Simulation summary

| Crystal | System | Functional | Remark | Lower limit of log10 of the uptake rate on TiSi2(001) over that on HfO2 at 150 °C | Upper bound on log10(r_TiSi2(001)/r_HfO2) at 150 °C |
|---|---|---|---|---|---|
| bare (001) face of TiSi2 in the C54 structure versus a-HfO2 with an areal OH density of 6.7 nm⁻² | initial uptake of tetrakis(dimethylamido)hafnium after the inhibitor trimethoxy(propyl)silane (100 Pa; a full layer wherever it stays), precursor supplied at 10 Pa | transition-state theory on optB88-vdW//r2SCAN+rVV10 (no better than guessing on published processes) | r2SCAN+rVV10 missed its lab check on sticking probabilities; first steps on ideal surfaces, not a film's selectivity; one patch of a glass that a learned potential made; the limits are for a further step that takes 1 s or no time; the slab has a lower form; this approach missed its lab check on selectivity; uptake on TiSi2(001) is rough | 1.4 | 11.7 |